DFT results

Compound  Space group  Case  Functional  ΔE vs. the undeformed cell [meV per atom]  avg. in-plane stress (+ = tension) [GPa]
RhPt2  P-3m1  +2.25% biaxial strain in the (0001) plane, other dimensions held  CHGNet 0.3.0 (machine-learned potential)  21.22  9.533